First-principles data

[DFT (r2SCAN)] amorphous InGaZnO4 (cooled at 270 K/ps), In atom (neighbours O at 2.08, 2.12, 2.21, 2.24, 2.28 and 2.31 Å; nearest metal In at 3.17 Å; 5.89 Å from the defect) at an O vacancy holding one H (charge 0; as H on metal; the missing O was bonded to 1 In, 1 Ga and 2 Zn; nearest metals Ga at 1.8 Å, Zn at 2.1 Å, In at 2.4 Å, Zn at 2.6 Å and Ga at 2.6 Å) (remark: not checked against measurements; a learned potential made the glass; this method's Ga and In couplings were 30 to 70% too small in two measured radicals; the isotropic part lacks core polarization; this form is never the stable one in HSE06): isotropic hyperfine constant A_iso of ¹¹⁵In = 55.6 MHz, ¹¹⁵In HFCC (smallest-magnitude principal component) = 53.9 MHz, intermediate-magnitude principal value of the ¹¹⁵In hyperfine tensor = 54.3 MHz, ¹¹⁵In hyperfine coupling tensor principal component (largest in magnitude) = 58.5 MHz